According to LAK on r2SCAN geometries, a Zn atom (bonded to 4 O; 2.53 Å from the defect) at interstitial H (charge -1; as a hydroxyl; nearest metals In at 2.4 Å, Zn at 2.5 Å, Ga at 2.6 Å, Zn at 2.9 Å and In at 3.0 Å) in amorphous InGaZnO4 (remark: such values missed their lab check; a learned potential made the glass; the structure isn't a minimum in HSE06; it may ionize in a larger cell; metals trap two of the electrons, and in HSE06 such forms are almost never as stable as charge +1) has a quadrupole coupling C_Q of ⁶⁷Zn of 21.4 MHz.